Task: estimate the hybrid DFT (HSE06) result for rhombohedral Co6W7(10-11) (No. 166) (4.1 Å thick film).
Answer: workfunction 4.46 eV

Task: estimate the DFT (r2SCAN) result for cubic In3Sn(111) (No. 221) (8.1 Å thick film) (remark: doubtful).
Answer: workfunction 3.97 eV

Task: estimate the DFT (r2SCAN) result for monoclinic zirconium ditelluride(100) (No. 12) (9.5 Å thick film).
Answer: workfunction 4.74 eV

Task: estimate the DFT (r2SCAN) result for the (11-20) surface of Ru2CoAg (P3m1) (5.4 Å film) (remark: doubtful).
Answer: workfunction 4.37 eV